Simulation summary

At the PBEsol on r²SCAN geometries level, Bi on Ni's site in amorphous Ni50Ta50 (mean over sites) (remark: not checked against measurements; a learned potential made the glass; only 2 sites gave a value; sites were chosen for an easy hop of the host's atom) shows a solute–vacancy binding energy for an adjacent Ni vacancy (positive = attraction) of 0.69 eV.
According to r²SCAN+rVV10, a shorted capacitor of wurtzite Zn0.67Mg0.33O (0001) between Rh(111) electrodes (8 cation planes thick, ordered alloy with zigzag chains of the rarer cation, fcc Rh strained to fit the film, abrupt single-domain model) (remark: not checked against measurements) has a lowest eigenvalue of the in-plane strain tensor of the electrode matched to the film (tension positive) of 0.4 % and a maximum principal strain of the electrode matched to the film (tensile positive) of 0.4 %.
According to PBE0-D3(BJ) on r²SCAN+rVV10 geometries, the reaction Ta-O + HBr → Ta-Br + H-O of one molecule with one Ta-O bond in vitreous Ta₂O₅ (for one representative 1.81 Å Ta–O bond, attacked Ta coordinated by 5 O, leaving O by 2 Ta, Ta–O–Ta angle 141°) (remark: a learned potential made the glass; the molecule splits at another bond first; the attacked bond doesn't fully break; the search may have missed a lower form) has a theoretical product-state energy gap of the cell at the Gamma point of 5.41 eV.
According to transition-state theory on r²SCAN+rVV10, the reaction SiH4 → SiH3* + H* (dissociative adsorption) on bare Au(111) (1.16 nm² cell) (remark: this method missed its lab check on barriers) has a common logarithm of the rate constant in s⁻¹ for the adsorbed reactant to cross the barrier at 300 °C of 8.9 and a common logarithm of the rate constant in s⁻¹ for the adsorbed reactant to cross the barrier at 400 °C of 9.3.
According to r²SCAN+rVV10, an orthorhombic (Pca2_1) Hf₀.₅Zr₀.₅O₂(001) ferroelectric capacitor with O-terminated IrO₂(100) electrodes at zero bias (8 cation planes thick, ordered alloy, rutile IrO2 strained to fit the film, abrupt single-domain model, polarization counted from cubic fluorite, with 1/2 N added for each outermost cation at its top interface, polarized toward the top interface) (remark: not checked against measurements; the reference film became distorted at an interface; includes any change in the interface's reconstruction) has an energy of the N-enriched interface relative to the stoichiometric one (N₂ reservoir at 0 K, no corrections) of 1.72 eV per N added.
At the HISS level, Os on Ga's site in zinc-blende GaP (space group F-43m) (net spin 2 μB at charge -1 and 3 μB at charge -2) (remark: the spin is unsure; such values missed their lab check) shows an emission bandwidth at 0 K for electron capture by a center of charge -1 of 0.14 eV and a PL band width W(0 K) for hole capture by the -2 state of 0.15 eV.
According to HSE06 ΔSCF on r²SCAN geometries, Zr on Y's site in cubic Y2O3 (space group Ia-3) (charge -1, on the Y site with 6 O at 2.25 to 2.33 Å, atom: O with 3 Y at 2.19 to 2.28 Å and 1 Zr at 2.74 Å, 2.7 Å from the defect) (remark: such values missed their lab check) has an EB(O 1s) − EB(O 1s, perfect crystal) of -0.80 eV.
At the r²SCAN ΔSCF on r²SCAN+rVV10 geometries level, a surface Zn atom (bonded to 4 O; 1.3 Å below the adsorbate-free surface's top heavy atom; one of 4 alike) beside intact adsorbed HfCp(NMe2)3 on (0001) face of wurtzite-structure ZnO after hydroxylation, carrying 5.6 OH bridges per nm² (surface coverage 0.92 nm⁻²) (remark: its lab check passed, but had no case like this; the slab has an unscreened polarization field; partly dissociated, with a bond stretched by over 18%; the slab's own field lowers the top's lines by roughly 0.2 eV against the substrate's; a bond of the surface opens; less sure, as electrons probably drifted into a level that the hole pulls down) shows a Zn 2p3/2 binding energy shift relative to the substrate peak of 0.49 eV.
According to RPBE + harmonic transition-state theory on rescaled rev-vdW-DF2 geometries and vibrations, F migration toward the surface in the Ni-terminated δ-Ni₂Si(100) slab (axes b < a < c, weakest-bound atom of a 9.6 F atoms/nm² adlayer (5 per cell), rest left on the surface, from its most stable site within 2.15 Å below the surface to its most stable surface site) (remark: not checked against measurements; the layer reconstructs the surface, and other reconstructions may be lower; a whole plane shifted sideways, so it may depend on the slab's size; the saddle leads to a state with another adatom moved) has a log₁₀(k/s⁻¹) at 200 °C of 10.5, a log₁₀(k/s⁻¹) at 300 °C of 10.9 and a log₁₀(k/s⁻¹) at 400 °C of 11.2.
According to transition-state theory on r²SCAN+rVV10, one Mg adatom at the triangular-microfaceted B step of the Ir(111) surface (remark: this method missed its lab check on barriers; the program warned about an electronic state; only a scale, as the barrier is under 3 kT) has a terrace site-to-site jump frequency per path at 400 °C of 2.7e+11 s⁻¹.
According to detailed balance with unit sticking on optB88-vdW//rev-vdW-DF2, N₂ adsorbed on the Al-terminated Ni₂Al₃(10-11) surface (remark: the same calculation in rev-vdW-DF2 missed its lab check on binding energies) has a log10 k_des (s⁻¹) at 200 °C of 2.8, a log10 k_des (s⁻¹) at 300 °C of 5.2 and a log10 k_des (s⁻¹) at 400 °C of 6.9.
According to ωB97M-V//r²SCAN+rVV10, the etch reaction ScF3(s) + DME(g) → ScF3(DME)(g) (DME = 1,2-dimethoxyethane) of bulk ScF3 (space group Pm-3m) (remark: only r2SCAN+rVV10 has a lab check's verdict) has an overall ΔE per removed atom of 1.81 eV.
According to DD-r²SCAN, Si on As's site next to interstitial H in cubic BAs (space group F-43m) (in its lowest form at each charge) (remark: not checked against measurements) has a lowest eigenvalue of the elastic dipole tensor in charge state 0 (positive for lattice expansion) of 1.4 eV, a middle principal value of the elastic dipole tensor Pij at q = 0 (positive = expands the crystal) of 2.1 eV and a largest eigenvalue of the defect force-dipole tensor at charge 0 (positive when the defect expands the lattice) of 8.8 eV.
At the rev-vdW-DF2//r²SCAN+rVV10 level, the reaction Ga* + Hacnac(g) → Ga(acnac)* + H* (on O) (acnac = 4-iminopent-2-en-2-olate) at a top Ga atom (originally bonded to 3 O) on clean β-Ga₂O₃(010) surface (1.37 nm² slab cell) (remark: not checked against measurements; the surface is metastable, as it has a lower form) shows a ligand uptake energy (negative = exothermic) of -3.43 eV.
At the r²SCAN+rVV10 level, a bilayer of H-WSeTe (Se-W-Te from the bottom) with its upper layer shifted 1/6 of the cell's long diagonal from AbA AcA stacking (sites lettered from the bottom, anions in capitals, AbA BaB is at 1/3) (remark: not checked against measurements) shows a ΔE relative to AbA BaB stacking of 52.88 meV per unit cell, a van der Waals gap (distance between facing atomic planes) of 3.763 Å and a ΔV (top vacuum − bottom vacuum) of 1406.2 mV.
At the ωB97X-D3(BJ) level, the product complex of the gas-phase protolysis NiCp(NO) + CH3OH → Ni(CH3O)(NO) + CpH (total electron spin 0) (remark: spin-contaminated) shows an entropy relative to the separated reactants at 298 K and 1 bar of -111.3 J/(mol K), a Hirshfeld charge of the first reactant fragment of 0.22 e and a magnitude of the net spin population on the first reactant's atoms of 0.13.